Relaxed structures from a DFT study of Pt(MeCp)Me3 adsorbed on bare Ti(0001)

They can include metastable forms and reference structures, such as a clean host or a free molecule. Learned potentials proposed many of the starting structures, and made any amorphous part.

A slab (C9H16PtTi64, net moment 4.8 μB), relaxed in r2SCAN+rVV10 with the first 32 atoms held:
90
Lattice="11.7103 0 0 -5.8552 10.1414 0 0 0 28" pbc="T T F"
Ti 0 1.69 5
Ti 2.928 1.69 5
Ti 5.855 1.69 5
Ti 8.783 1.69 5
Ti -1.464 4.226 5
Ti 1.464 4.226 5
Ti 4.391 4.226 5
Ti 7.319 4.226 5
Ti -2.928 6.761 5
Ti 0 6.761 5
Ti 2.928 6.761 5
Ti 5.855 6.761 5
Ti -4.391 9.296 5
Ti -1.464 9.296 5
Ti 1.464 9.296 5
Ti 4.391 9.296 5
Ti 1.464 0.845 7.313
Ti 4.391 0.845 7.313
Ti 7.319 0.845 7.313
Ti 10.246 0.845 7.313
Ti 0 3.381 7.313
Ti 2.928 3.381 7.313
Ti 5.855 3.381 7.313
Ti 8.783 3.381 7.313
Ti -1.464 5.916 7.313
Ti 1.464 5.916 7.313
Ti 4.391 5.916 7.313
Ti 7.319 5.916 7.313
Ti -2.928 8.451 7.313
Ti 0 8.451 7.313
Ti 2.928 8.451 7.313
Ti 5.855 8.451 7.313
Ti 0.124 1.747 9.7
Ti 8.657 1.757 9.684
Ti 4.362 9.158 9.672
Ti -1.446 9.28 9.729
Ti 2.877 1.605 9.82
Ti 5.829 1.669 9.789
Ti -1.429 4.119 9.753
Ti 4.431 4.213 9.76
Ti 1.422 4.263 9.755
Ti 7.365 4.274 9.79
Ti 2.903 6.723 9.765
Ti -2.961 6.764 9.753
Ti 0.036 6.78 9.755
Ti 5.909 6.768 9.761
Ti 1.501 9.339 9.779
Ti -4.475 9.405 9.807
Ti 10.272 0.864 11.645
Ti 4.36 0.815 11.948
Ti 2.937 3.383 11.888
Ti -1.456 5.899 11.873
Ti 4.412 5.94 11.926
Ti -2.956 8.509 11.885
Ti 7.385 0.835 12.02
Ti 5.923 3.362 11.963
Ti 8.848 3.38 11.992
Ti 1.45 5.901 11.983
Ti 7.317 5.929 12.015
Ti 2.912 8.41 11.961
Ti 0.012 8.479 11.959
Ti 5.842 8.482 11.958
Ti 0 3.3 12.066
Ti 1.294 0.904 12.424
C 10.249 2.205 13.54
C 5.295 10.104 13.592
C 9.801 0.73 13.659
H 2.542 0.416 13.978
C 0.035 2.24 13.988
H 5.204 9.065 13.985
H 9.546 2.88 14.073
H 9.026 0.452 14.392
C 0.364 0.844 14.45
H 0.381 3.069 14.617
C 1.761 0.469 14.827
H -4.049 9.613 15.268
H 2.189 1.201 15.514
Pt 10.596 1.105 16.019
H 3.728 8.941 16.502
H 8.012 1.345 16.577
H 5.5 8.894 16.769
H 8.874 2.831 17.04
C 4.581 9.455 16.95
C 8.91 1.737 17.067
H 0.477 2.679 17.247
C 0.079 1.702 17.535
H 0.898 0.993 17.663
H 4.418 9.576 18.02
H 8.908 1.413 18.109
H -0.48 1.794 18.465

A slab (C9H16PtTi64, net moment 4.9 μB), relaxed in r2SCAN+rVV10 with the first 32 atoms held:
90
Lattice="11.7103 0 0 -5.8552 10.1414 0 0 0 28" pbc="T T F"
Ti 0 1.69 5
Ti 2.928 1.69 5
Ti 5.855 1.69 5
Ti 8.783 1.69 5
Ti -1.464 4.226 5
Ti 1.464 4.226 5
Ti 4.391 4.226 5
Ti 7.319 4.226 5
Ti -2.928 6.761 5
Ti 0 6.761 5
Ti 2.928 6.761 5
Ti 5.855 6.761 5
Ti -4.391 9.296 5
Ti -1.464 9.296 5
Ti 1.464 9.296 5
Ti 4.391 9.296 5
Ti 1.464 0.845 7.313
Ti 4.391 0.845 7.313
Ti 7.319 0.845 7.313
Ti 10.246 0.845 7.313
Ti 0 3.381 7.313
Ti 2.928 3.381 7.313
Ti 5.855 3.381 7.313
Ti 8.783 3.381 7.313
Ti -1.464 5.916 7.313
Ti 1.464 5.916 7.313
Ti 4.391 5.916 7.313
Ti 7.319 5.916 7.313
Ti -2.928 8.451 7.313
Ti 0 8.451 7.313
Ti 2.928 8.451 7.313
Ti 5.855 8.451 7.313
Ti 5.809 1.738 9.725
Ti 8.844 1.715 9.748
Ti -1.469 4.207 9.749
Ti 1.456 4.232 9.73
Ti -2.928 6.76 9.731
Ti -1.421 9.295 9.74
Ti 1.447 9.27 9.718
Ti 4.369 9.29 9.726
Ti 0.022 1.611 9.757
Ti 2.866 1.654 9.8
Ti 4.445 4.238 9.771
Ti 7.373 4.177 9.823
Ti 2.95 6.709 9.756
Ti 0.012 6.773 9.751
Ti 5.867 6.779 9.787
Ti -4.39 9.338 9.794
Ti 7.296 0.858 11.831
Ti 4.401 0.832 11.92
Ti 0.003 3.292 11.924
Ti 2.942 3.417 11.918
Ti -1.453 5.901 11.905
Ti 1.444 5.906 11.934
Ti -2.889 8.445 11.905
Ti 2.898 8.423 11.879
Ti 5.883 3.383 11.996
Ti 4.416 5.928 11.985
Ti 7.338 5.918 11.961
Ti -0.001 8.447 11.978
Ti 5.846 8.529 11.992
Ti 10.228 0.801 12.053
Ti 8.883 3.332 12.072
Ti 1.445 0.869 12.26
H 2.907 0.283 13.557
C -1.028 2.323 13.738
C 11.568 0.039 13.77
C 0.545 2.355 13.883
H 9.325 0.508 14.092
C 10.354 0.891 14.2
H 5.717 9.173 14.227
H -1.575 3.082 14.318
C 0.921 0.976 14.356
H 0.979 3.172 14.466
C 2.313 0.562 14.572
H 2.929 1.326 15.043
H -3.458 9.755 15.105
Pt -0.461 1.153 16.151
H 4.501 8.934 16.619
H 6.282 8.989 16.835
H 8.766 1.028 17.03
H 9.384 2.7 17.038
C 5.336 9.488 17.05
C 9.619 1.66 17.287
H 1.106 2.771 17.482
H 1.764 1.125 17.62
C 0.847 1.719 17.652
H 5.206 9.589 18.126
H 9.824 1.585 18.355
H 0.409 1.63 18.649

A slab (C9H16PtTi64, net moment 4.2 μB), relaxed in r2SCAN+rVV10 with the first 32 atoms held:
90
Lattice="11.7103 0 0 -5.8552 10.1414 0 0 0 28" pbc="T T F"
Ti 0 1.69 5
Ti 2.928 1.69 5
Ti 5.855 1.69 5
Ti 8.783 1.69 5
Ti -1.464 4.226 5
Ti 1.464 4.226 5
Ti 4.391 4.226 5
Ti 7.319 4.226 5
Ti -2.928 6.761 5
Ti 0 6.761 5
Ti 2.928 6.761 5
Ti 5.855 6.761 5
Ti -4.391 9.296 5
Ti -1.464 9.296 5
Ti 1.464 9.296 5
Ti 4.391 9.296 5
Ti 1.464 0.845 7.313
Ti 4.391 0.845 7.313
Ti 7.319 0.845 7.313
Ti 10.246 0.845 7.313
Ti 0 3.381 7.313
Ti 2.928 3.381 7.313
Ti 5.855 3.381 7.313
Ti 8.783 3.381 7.313
Ti -1.464 5.916 7.313
Ti 1.464 5.916 7.313
Ti 4.391 5.916 7.313
Ti 7.319 5.916 7.313
Ti -2.928 8.451 7.313
Ti 0 8.451 7.313
Ti 2.928 8.451 7.313
Ti 5.855 8.451 7.313
Ti 2.901 1.69 9.744
Ti 8.808 1.685 9.738
Ti 4.415 4.197 9.748
Ti 1.47 4.251 9.723
Ti -0.069 6.768 9.741
Ti 2.916 6.797 9.714
Ti 1.475 9.269 9.74
Ti 4.376 9.256 9.74
Ti 0.078 1.677 9.779
Ti 5.825 1.708 9.785
Ti -1.446 4.194 9.787
Ti 7.255 4.183 9.819
Ti -2.935 6.673 9.762
Ti 5.94 6.803 9.752
Ti -1.447 9.333 9.754
Ti -4.413 9.38 9.77
Ti 4.404 5.962 11.837
Ti 7.324 0.833 11.894
Ti 10.296 0.831 11.901
Ti 1.448 5.971 11.867
Ti -2.963 8.372 11.86
Ti 0.019 8.459 11.915
Ti 5.871 8.497 11.945
Ti 4.324 0.893 12.023
Ti 0.07 3.338 11.988
Ti 2.906 3.413 12.011
Ti 8.772 3.361 11.963
Ti -1.454 5.874 11.981
Ti 7.294 5.861 11.999
Ti 2.943 8.468 11.975
Ti 5.758 3.331 12.101
Ti 1.574 0.86 12.247
C 1.537 2.664 13.703
C 3.962 2.388 13.772
C 3.245 0.993 13.926
H 2.984 4.448 14.028
H 0.628 3.162 14.106
C 2.841 3.361 14.163
H -0.878 9.843 14.25
C 1.851 1.325 14.372
H 4.867 2.526 14.387
H 1.099 0.545 14.54
C -1.845 10.095 14.722
H -2.415 9.167 14.825
H 4.263 0.321 15.728
Pt 2.441 2.573 16.161
H 0.711 4.466 16.194
H -0.079 2.878 16.498
C 0.761 3.527 16.748
H 3.326 4.914 17.022
H 4.529 3.625 17.259
C 3.469 3.885 17.36
H 1.325 0.61 17.563
C 2.151 1.297 17.759
H 0.781 3.722 17.818
H 3.07 0.713 17.887
H 3.185 3.804 18.41
H 1.956 1.832 18.69

A slab (C9H16PtTi64, net moment 9.6 μB), relaxed in r2SCAN+rVV10 with the first 32 atoms held:
90
Lattice="11.7103 0 0 -5.8552 10.1414 0 0 0 28" pbc="T T F"
Ti 0 1.69 5
Ti 2.928 1.69 5
Ti 5.855 1.69 5
Ti 8.783 1.69 5
Ti -1.464 4.226 5
Ti 1.464 4.226 5
Ti 4.391 4.226 5
Ti 7.319 4.226 5
Ti -2.928 6.761 5
Ti 0 6.761 5
Ti 2.928 6.761 5
Ti 5.855 6.761 5
Ti -4.391 9.296 5
Ti -1.464 9.296 5
Ti 1.464 9.296 5
Ti 4.391 9.296 5
Ti 1.464 0.845 7.313
Ti 4.391 0.845 7.313
Ti 7.319 0.845 7.313
Ti 10.246 0.845 7.313
Ti 0 3.381 7.313
Ti 2.928 3.381 7.313
Ti 5.855 3.381 7.313
Ti 8.783 3.381 7.313
Ti -1.464 5.916 7.313
Ti 1.464 5.916 7.313
Ti 4.391 5.916 7.313
Ti 7.319 5.916 7.313
Ti -2.928 8.451 7.313
Ti 0 8.451 7.313
Ti 2.928 8.451 7.313
Ti 5.855 8.451 7.313
Ti 2.984 1.701 9.705
Ti -0.016 1.782 9.68
Ti 4.43 4.154 9.684
Ti 7.287 4.233 9.709
Ti 5.821 6.785 9.71
Ti -1.589 9.258 9.739
Ti 4.479 9.302 9.694
Ti 1.583 9.362 9.678
Ti 5.887 1.507 9.81
Ti 8.658 1.706 9.775
Ti -1.558 4.249 9.819
Ti 1.515 4.275 9.779
Ti 0.048 6.632 9.752
Ti -2.888 6.807 9.751
Ti 2.857 6.766 9.84
Ti -4.366 9.215 9.789
Ti 1.404 0.875 11.804
Ti 10.233 0.926 11.808
Ti 4.434 5.762 11.841
Ti 0.119 8.502 11.762
Ti 5.862 3.244 11.893
Ti 2.954 3.368 11.882
Ti -0.023 3.497 11.925
Ti 7.339 5.924 11.871
Ti 4.306 0.675 12.008
Ti 8.669 3.35 11.975
Ti 5.839 8.397 11.964
Ti 3.021 8.56 11.959
Ti -1.497 6.089 12.061
Ti 1.441 5.944 12.206
Ti -2.945 8.454 12.286
Ti 7.394 0.691 12.381
H 2.65 0.151 12.928
H -3.096 6.672 13.057
C -0.961 7.817 13.399
H 4.332 8.998 13.443
C -1.285 9.237 13.407
H 2.78 5.459 13.85
H 8.419 0.635 14.191
H 1.022 5.321 14.209
H 4.418 7.272 14.169
Pt 1.727 8.018 14.177
C 3.854 8.216 14.163
H 6.59 0.576 14.365
C 1.931 5.95 14.412
C 7.541 0.018 14.535
C -0.387 7.583 14.752
C -1.325 9.669 14.798
H 4.195 0.505 15.13
H 4.096 8.727 15.102
H -0.378 6.583 15.186
H 2.163 5.757 15.461
H 7.651 0.031 15.622
C -0.804 8.698 15.6
C -0.608 8.747 17.076
H 0.447 8.618 17.343
H -0.947 9.697 17.49
H -1.157 7.944 17.576

A slab (C9H16PtTi64, net moment 5.3 μB), relaxed in r2SCAN+rVV10 with the first 32 atoms held:
90
Lattice="11.7103 0 0 -5.8552 10.1414 0 0 0 28" pbc="T T F"
Ti 0 1.69 5
Ti 2.928 1.69 5
Ti 5.855 1.69 5
Ti 8.783 1.69 5
Ti -1.464 4.226 5
Ti 1.464 4.226 5
Ti 4.391 4.226 5
Ti 7.319 4.226 5
Ti -2.928 6.761 5
Ti 0 6.761 5
Ti 2.928 6.761 5
Ti 5.855 6.761 5
Ti -4.391 9.296 5
Ti -1.464 9.296 5
Ti 1.464 9.296 5
Ti 4.391 9.296 5
Ti 1.464 0.845 7.313
Ti 4.391 0.845 7.313
Ti 7.319 0.845 7.313
Ti 10.246 0.845 7.313
Ti 0 3.381 7.313
Ti 2.928 3.381 7.313
Ti 5.855 3.381 7.313
Ti 8.783 3.381 7.313
Ti -1.464 5.916 7.313
Ti 1.464 5.916 7.313
Ti 4.391 5.916 7.313
Ti 7.319 5.916 7.313
Ti -2.928 8.451 7.313
Ti 0 8.451 7.313
Ti 2.928 8.451 7.313
Ti 5.855 8.451 7.313
Ti 2.916 1.542 9.736
Ti 8.716 1.719 9.708
Ti 7.406 4.191 9.744
Ti 4.505 4.296 9.665
Ti -2.91 6.682 9.685
Ti 5.92 6.78 9.731
Ti 4.374 9.197 9.734
Ti -4.528 9.322 9.707
Ti 1.491 9.336 9.693
Ti -1.458 9.377 9.737
Ti 5.694 1.679 9.836
Ti 0.129 1.784 9.782
Ti 1.418 4.312 9.774
Ti 2.837 6.747 9.754
Ti -0.012 6.806 9.775
Ti -1.342 4.111 9.864
Ti 3.065 3.323 11.744
Ti 10.255 0.853 11.76
Ti -2.965 8.388 11.751
Ti 7.276 0.862 11.907
Ti 5.905 3.381 11.923
Ti -1.519 5.881 11.94
Ti 7.298 5.873 11.928
Ti 4.335 6.033 11.858
Ti 2.822 8.451 11.933
Ti -0.014 8.572 11.865
Ti 8.864 3.332 11.982
Ti 5.786 8.411 11.97
Ti 1.48 0.704 12.06
Ti 1.322 5.911 12.162
Ti 0.317 3.305 12.272
Ti 4.286 0.771 12.378
H 4.329 4.215 12.904
H -0.181 6.672 13.266
H -4.886 9.872 13.773
C 4.064 3.586 13.877
Pt 2.508 2.13 14.027
H -1.172 5.314 14.11
H 5.041 3.205 14.218
C -0.217 5.872 14.176
C 0.987 4.987 14.275
H -1.87 9.884 14.313
H 5.16 1.107 14.35
C 1.207 0.548 14.529
H -0.158 3.046 14.483
H 3.818 4.435 14.524
C 4.122 0.803 14.635
C 0.83 3.527 14.618
H 0.234 0.884 14.898
H -0.305 6.606 14.981
C 1.958 5.472 15.269
H 2.319 6.494 15.295
H -4.161 10.105 15.315
H 4.12 0.782 15.723
C 1.565 3.282 15.845
C 2.231 4.501 16.191
H 1.343 2.49 16.546
H 2.886 4.617 17.045

A slab (C9H16PtTi64, net moment 10.6 μB), relaxed in r2SCAN+rVV10 with the first 32 atoms held:
90
Lattice="11.7103 0 0 -5.8552 10.1414 0 0 0 28" pbc="T T F"
Ti 0 1.69 5
Ti 2.928 1.69 5
Ti 5.855 1.69 5
Ti 8.783 1.69 5
Ti -1.464 4.226 5
Ti 1.464 4.226 5
Ti 4.391 4.226 5
Ti 7.319 4.226 5
Ti -2.928 6.761 5
Ti 0 6.761 5
Ti 2.928 6.761 5
Ti 5.855 6.761 5
Ti -4.391 9.296 5
Ti -1.464 9.296 5
Ti 1.464 9.296 5
Ti 4.391 9.296 5
Ti 1.464 0.845 7.313
Ti 4.391 0.845 7.313
Ti 7.319 0.845 7.313
Ti 10.246 0.845 7.313
Ti 0 3.381 7.313
Ti 2.928 3.381 7.313
Ti 5.855 3.381 7.313
Ti 8.783 3.381 7.313
Ti -1.464 5.916 7.313
Ti 1.464 5.916 7.313
Ti 4.391 5.916 7.313
Ti 7.319 5.916 7.313
Ti -2.928 8.451 7.313
Ti 0 8.451 7.313
Ti 2.928 8.451 7.313
Ti 5.855 8.451 7.313
Ti -4.401 9.161 9.628
Ti 5.889 1.644 9.745
Ti 2.998 1.749 9.735
Ti 8.775 1.657 9.719
Ti -0.037 1.778 9.742
Ti 7.304 4.218 9.71
Ti -2.872 6.669 9.688
Ti 2.887 6.777 9.744
Ti -1.53 9.324 9.716
Ti 1.467 9.353 9.696
Ti -1.39 4.245 9.765
Ti 1.488 4.171 9.834
Ti 4.314 4.23 9.811
Ti -0.028 6.754 9.773
Ti 5.809 6.798 9.787
Ti 4.494 9.382 9.774
Ti 1.486 0.643 11.798
Ti 2.936 8.524 11.838
Ti 5.862 3.376 11.878
Ti 8.863 3.412 11.924
Ti 7.322 5.93 11.916
Ti -2.951 8.307 11.865
Ti 0.027 8.552 11.889
Ti 4.447 0.838 11.953
Ti 7.38 0.886 11.984
Ti 10.297 0.966 12.012
Ti 1.444 5.918 12.014
Ti 4.342 5.932 11.951
Ti 5.85 8.519 12.071
Ti 2.884 3.243 12.155
Ti -1.451 6.011 12.194
Ti -0.067 3.543 12.357
H -1.408 7.881 12.785
H -4.199 9.187 12.859
C 5.91 0.042 13.639
C 11.539 0.264 13.572
Pt 1.232 1.927 13.839
C -3.097 6.593 13.832
C -1.804 4.382 13.89
H 10.531 0.582 13.975
H 5.04 0.515 14.134
H 6.778 0.58 14.08
H 3.392 3.818 14.116
H 7.67 6.066 14.094
H 0.109 9.187 14.109
H 9.039 3.747 14.15
C 0.319 5.222 14.179
C -1.927 5.822 14.243
H -3.132 7.598 14.269
H 6.052 9.714 14.342
C -0.44 3.948 14.353
C -0.616 6.31 14.391
H 1.34 5.328 14.55
C 2.766 3.062 14.665
H -0.342 7.301 14.718
H 3.491 2.388 15.131
H -0.359 3.406 15.298
H 2.302 3.659 15.459

A slab (C9H16PtTi64, net moment 8.9 μB), relaxed in rev-vdW-DF2 with the first 32 atoms held:
90
Lattice="11.6682 0 0 -5.8341 10.1049 0 0 0 27.8992" pbc="T T F"
Ti 0 1.684 4.982
Ti 2.917 1.684 4.982
Ti 5.834 1.684 4.982
Ti 8.751 1.684 4.982
Ti -1.459 4.211 4.982
Ti 1.459 4.211 4.982
Ti 4.375 4.211 4.982
Ti 7.293 4.211 4.982
Ti -2.917 6.737 4.982
Ti 0 6.737 4.982
Ti 2.917 6.737 4.982
Ti 5.834 6.737 4.982
Ti -4.375 9.262 4.982
Ti -1.459 9.262 4.982
Ti 1.459 9.262 4.982
Ti 4.375 9.262 4.982
Ti 1.459 0.842 7.287
Ti 4.375 0.842 7.287
Ti 7.293 0.842 7.287
Ti 10.209 0.842 7.287
Ti 0 3.369 7.287
Ti 2.918 3.369 7.287
Ti 5.834 3.369 7.287
Ti 8.751 3.369 7.287
Ti -1.459 5.895 7.287
Ti 1.459 5.895 7.287
Ti 4.375 5.895 7.287
Ti 7.293 5.895 7.287
Ti -2.917 8.421 7.287
Ti 0 8.421 7.287
Ti 2.918 8.421 7.287
Ti 5.834 8.421 7.287
Ti 8.665 1.712 9.629
Ti 4.476 4.276 9.617
Ti -2.898 6.66 9.603
Ti 5.916 6.77 9.644
Ti -4.517 9.281 9.627
Ti 1.49 9.298 9.616
Ti 2.92 1.534 9.664
Ti 0.146 1.775 9.682
Ti 7.377 4.189 9.653
Ti 1.388 4.292 9.662
Ti -0.011 6.727 9.665
Ti 2.786 6.712 9.684
Ti 4.367 9.148 9.673
Ti -1.456 9.336 9.671
Ti 5.679 1.671 9.762
Ti -1.364 4.055 9.77
Ti 10.244 0.887 11.661
Ti 3.009 3.341 11.675
Ti 4.319 6.027 11.736
Ti -2.946 8.359 11.675
Ti 0.001 8.459 11.735
Ti 7.239 0.837 11.827
Ti 5.875 3.368 11.84
Ti -1.501 5.8 11.823
Ti 7.292 5.844 11.814
Ti 2.832 8.421 11.841
Ti 8.813 3.293 11.888
Ti 5.77 8.387 11.899
Ti 1.493 0.681 11.996
Ti 1.321 5.839 12.121
Ti 0.306 3.229 12.237
Ti 4.291 0.67 12.324
H 4.288 4.231 12.866
H -0.173 6.642 13.127
H -4.771 9.731 13.685
C 4.087 3.533 13.808
Pt 2.53 2.074 13.952
H 5.093 3.132 14.071
H -1.195 5.346 14.064
C -0.212 5.871 14.104
H -1.85 9.762 14.215
H 5.187 1.02 14.256
C 0.958 4.974 14.292
C 1.213 0.482 14.438
H -0.189 3.019 14.421
H 3.875 4.339 14.53
C 4.137 0.723 14.553
C 0.805 3.508 14.58
H 0.208 0.805 14.749
H -0.279 6.676 14.852
C 1.944 5.436 15.271
H 2.301 6.465 15.324
H -4.164 10.026 15.27
H 4.146 0.688 15.649
C 1.55 3.229 15.796
C 2.231 4.431 16.168
H 1.359 2.394 16.468
H 2.899 4.521 17.025

A slab (C9H16PtTi64, net moment 2.6 μB), relaxed in vdW-DF2 with the first 32 atoms held:
90
Lattice="11.8977 0 0 -5.9488 10.3037 0 0 0 28.448" pbc="T T F"
Ti 0 1.717 5.08
Ti 2.975 1.717 5.08
Ti 5.949 1.717 5.08
Ti 8.924 1.717 5.08
Ti -1.487 4.294 5.08
Ti 1.487 4.294 5.08
Ti 4.461 4.294 5.08
Ti 7.436 4.294 5.08
Ti -2.975 6.869 5.08
Ti 0 6.869 5.08
Ti 2.975 6.869 5.08
Ti 5.949 6.869 5.08
Ti -4.461 9.445 5.08
Ti -1.487 9.445 5.08
Ti 1.487 9.445 5.08
Ti 4.461 9.445 5.08
Ti 1.487 0.859 7.43
Ti 4.461 0.859 7.43
Ti 7.436 0.859 7.43
Ti 10.41 0.859 7.43
Ti 0 3.435 7.43
Ti 2.975 3.435 7.43
Ti 5.949 3.435 7.43
Ti 8.924 3.435 7.43
Ti -1.487 6.011 7.43
Ti 1.487 6.011 7.43
Ti 4.461 6.011 7.43
Ti 7.436 6.011 7.43
Ti -2.975 8.586 7.43
Ti 0 8.586 7.43
Ti 2.975 8.586 7.43
Ti 5.949 8.586 7.43
Ti 8.985 1.727 9.825
Ti -3.02 6.796 9.794
Ti 5.976 6.942 9.827
Ti -1.433 9.404 9.826
Ti 4.43 9.432 9.819
Ti 0.081 1.69 9.861
Ti 2.919 1.668 9.86
Ti 5.94 1.796 9.876
Ti -1.493 4.301 9.864
Ti 4.527 4.27 9.858
Ti 7.344 4.261 9.907
Ti 1.473 4.39 9.873
Ti 2.895 6.837 9.916
Ti -0.002 6.869 9.91
Ti 1.451 9.443 9.858
Ti -4.495 9.55 9.868
Ti -3.015 8.56 11.93
Ti 7.471 0.909 11.977
Ti 10.501 0.851 12.03
Ti 0.018 3.404 12.032
Ti 2.961 3.442 12.022
Ti 8.856 3.433 12.037
Ti 4.501 5.989 11.978
Ti 2.995 8.604 12.047
Ti 5.952 8.671 12.043
Ti 4.465 0.824 12.071
Ti 7.38 5.985 12.059
Ti -1.567 6.081 12.078
Ti 0.034 8.589 12.122
Ti 1.416 6.092 12.413
Ti 1.579 0.936 12.5
Ti 5.878 3.376 12.515
Pt 3.88 1.903 14.28
C 0.44 4.904 14.254
C -0.126 6.239 14.315
H 1.012 1.558 14.408
H -0.145 3.989 14.355
H 5.56 4.248 14.38
H -1.187 6.451 14.448
H -4.177 10.214 14.402
H 6.635 2.785 14.452
C 1.841 5.026 14.558
C 1.923 0.974 14.718
C 5.622 3.177 14.727
H 2.523 4.2 14.708
C 0.927 7.163 14.664
H -0.064 9.121 14.68
C 2.131 6.401 14.784
H 3.089 6.801 15.082
C 0.708 8.553 15.218
H 1.625 9.144 15.212
H 1.858 0.945 15.802
H 5.648 3.256 15.811
H 3.965 0.018 16.343
C 4.396 1.017 16.26
H 0.354 8.48 16.253
H 5.48 0.964 16.375
H 3.978 1.66 17.039

A slab (C9H16PtTi64, net moment 8.8 μB), relaxed in rev-vdW-DF2 with the first 32 atoms held:
90
Lattice="11.6682 0 0 -5.8341 10.1049 0 0 0 27.8992" pbc="T T F"
Ti 0 1.684 4.982
Ti 2.917 1.684 4.982
Ti 5.834 1.684 4.982
Ti 8.751 1.684 4.982
Ti -1.459 4.211 4.982
Ti 1.459 4.211 4.982
Ti 4.375 4.211 4.982
Ti 7.293 4.211 4.982
Ti -2.917 6.737 4.982
Ti 0 6.737 4.982
Ti 2.917 6.737 4.982
Ti 5.834 6.737 4.982
Ti -4.375 9.262 4.982
Ti -1.459 9.262 4.982
Ti 1.459 9.262 4.982
Ti 4.375 9.262 4.982
Ti 1.459 0.842 7.287
Ti 4.375 0.842 7.287
Ti 7.293 0.842 7.287
Ti 10.209 0.842 7.287
Ti 0 3.369 7.287
Ti 2.918 3.369 7.287
Ti 5.834 3.369 7.287
Ti 8.751 3.369 7.287
Ti -1.459 5.895 7.287
Ti 1.459 5.895 7.287
Ti 4.375 5.895 7.287
Ti 7.293 5.895 7.287
Ti -2.917 8.421 7.287
Ti 0 8.421 7.287
Ti 2.918 8.421 7.287
Ti 5.834 8.421 7.287
Ti 8.735 1.663 9.624
Ti 2.999 1.759 9.646
Ti 7.249 4.21 9.646
Ti -2.866 6.632 9.627
Ti -4.394 9.106 9.551
Ti 1.496 9.328 9.627
Ti 5.864 1.616 9.653
Ti -0.048 1.769 9.66
Ti -1.414 4.236 9.699
Ti 4.263 4.238 9.715
Ti -0.05 6.708 9.708
Ti 2.857 6.765 9.661
Ti 5.737 6.77 9.663
Ti -1.529 9.321 9.688
Ti 4.476 9.36 9.687
Ti 1.47 4.161 9.757
Ti 1.501 0.626 11.701
Ti 5.772 3.362 11.78
Ti 8.792 3.386 11.832
Ti 4.316 5.909 11.843
Ti 7.247 5.951 11.81
Ti -2.948 8.255 11.794
Ti 0.069 8.505 11.798
Ti 2.951 8.469 11.774
Ti 4.416 0.894 11.89
Ti 7.338 0.911 11.893
Ti 10.234 0.981 11.917
Ti 1.45 5.918 11.924
Ti 5.836 8.463 11.931
Ti 2.882 3.243 12.118
Ti -1.388 6.009 12.193
Ti -0.1 3.545 12.283
H -1.38 7.861 12.745
H -4.202 9.141 12.777
C 5.886 0.048 13.542
C 11.465 0.216 13.455
C -3.183 6.542 13.745
Pt 1.179 1.902 13.751
C -1.869 4.336 13.803
H 10.436 0.518 13.851
H 7.516 6.004 13.945
H 4.992 0.493 14.042
H 6.743 0.607 14
H 8.922 3.677 14.02
H 3.319 3.851 14.05
H 0.131 9.139 13.996
C 0.225 5.222 14.138
C -2.033 5.764 14.198
H -3.244 7.543 14.209
H 5.99 9.612 14.225
C -0.505 3.916 14.29
C -0.734 6.276 14.406
H 1.263 5.352 14.476
C 2.701 3.069 14.596
H -0.484 7.274 14.76
H 3.444 2.406 15.067
H -0.434 3.374 15.245
H 2.218 3.66 15.394

A slab (C9H16PtTi64, net moment 2.3 μB), relaxed in vdW-DF2 with the first 32 atoms held:
90
Lattice="11.8977 0 0 -5.9488 10.3037 0 0 0 28.448" pbc="T T F"
Ti 0 1.717 5.08
Ti 2.975 1.717 5.08
Ti 5.949 1.717 5.08
Ti 8.924 1.717 5.08
Ti -1.487 4.294 5.08
Ti 1.487 4.294 5.08
Ti 4.461 4.294 5.08
Ti 7.436 4.294 5.08
Ti -2.975 6.869 5.08
Ti 0 6.869 5.08
Ti 2.975 6.869 5.08
Ti 5.949 6.869 5.08
Ti -4.461 9.445 5.08
Ti -1.487 9.445 5.08
Ti 1.487 9.445 5.08
Ti 4.461 9.445 5.08
Ti 1.487 0.859 7.43
Ti 4.461 0.859 7.43
Ti 7.436 0.859 7.43
Ti 10.41 0.859 7.43
Ti 0 3.435 7.43
Ti 2.975 3.435 7.43
Ti 5.949 3.435 7.43
Ti 8.924 3.435 7.43
Ti -1.487 6.011 7.43
Ti 1.487 6.011 7.43
Ti 4.461 6.011 7.43
Ti 7.436 6.011 7.43
Ti -2.975 8.586 7.43
Ti 0 8.586 7.43
Ti 2.975 8.586 7.43
Ti 5.949 8.586 7.43
Ti 5.989 1.649 9.834
Ti 8.895 1.695 9.786
Ti 7.444 4.319 9.836
Ti -2.91 6.789 9.815
Ti 2.947 6.905 9.818
Ti 5.867 6.91 9.841
Ti -4.473 9.299 9.768
Ti 1.531 9.5 9.83
Ti -0.051 1.818 9.899
Ti 3.087 1.809 9.864
Ti 4.35 4.352 9.895
Ti -0.079 6.888 9.868
Ti -1.554 9.536 9.893
Ti 4.567 9.503 9.861
Ti 1.48 4.186 9.963
Ti -1.384 4.313 9.978
Ti 1.547 0.682 11.976
Ti 5.921 3.451 11.952
Ti 1.461 6.002 11.999
Ti 7.388 6.107 12.028
Ti 3.005 8.605 11.999
Ti 0.048 8.662 12.038
Ti 7.484 0.903 12.122
Ti 10.39 0.932 12.085
Ti 4.541 0.956 12.146
Ti 8.978 3.364 12.056
Ti 4.422 6.069 12.066
Ti -2.942 8.413 12.057
Ti 5.98 8.65 12.172
Ti 3.034 3.389 12.371
Ti -1.423 6.058 12.387
Ti -0.059 3.516 12.638
H -1.355 7.953 13.044
H -4.247 9.3 13.003
C -0.039 0.425 13.713
C 6.026 0.036 13.876
C -3.248 6.603 13.995
H 10.89 0.851 14.086
Pt 1.581 1.981 14.151
C -2.097 4.295 14.245
H 7.658 6.123 14.175
H 6.89 0.576 14.312
H 8.874 3.696 14.267
H 0.137 9.328 14.31
H 5.149 0.488 14.372
H 3.643 4.005 14.389
C -2.167 5.741 14.491
H -3.264 7.577 14.492
H -5.753 9.967 14.467
C -0.896 3.814 14.928
C 3.122 3.222 14.986
C -0.926 6.121 15.072
H -0.776 2.815 15.315
H -0.64 7.126 15.343
H 3.909 2.592 15.408
C -0.176 4.949 15.362
H 2.647 3.775 15.803
H 0.767 4.939 15.888
